Computed values

| crystal | space group | system | method | remark | result |
|---|---|---|---|---|---|
| RuWHfC | #187 | neutral H interstitial, calculated in a cell of 32 atoms | PBEsol | - | N(E) within ~0.4 eV of E_F 0.502 states/eV per atom |
| RuIr4 | I4/m | - | HSE06 | doubtful: it includes the strain energy of another functional's geometry | formation energy per atom 0.0 eV/atom |